At the hybrid DFT (HSE06) level, DyNaRb₂Cl₆ (space group No. 225) (remark: 4f levels left out) shows a calculated smallest valence-to-conduction band separation at the same k-point of 6.50 eV.